{"formula": "Ni5Hf", "sg": "#65", "xc": "PBEsol", "lowest zone-centre optic mode frequency (negative when imaginary) [cm^-1]": 129.9}
{"formula": "Mn3LiS4F2", "sg": "#164", "case": "ε_[11-20] = -1%, uniaxial", "xc": "r²SCAN+rVV10", "lowest zone-centre optic mode frequency (negative when imaginary) [cm^-1]": 30.50}
{"formula": "SnCdAg2Te4", "sg": "#121", "xc": "r2SCAN", "lowest zone-centre optic mode frequency (negative when imaginary) [cm^-1]": 27.98}
{"formula": "Cu4CoTa", "sg": "#216", "case": "lattice parameters set to TaIrCu4 values", "xc": "HSE06", "remark": "doubtful: the cells may be in different spin or electronic states, so their differences needn't come from the stated change", "lowest zone-centre optic mode frequency (negative when imaginary) [cm^-1]": 86.29}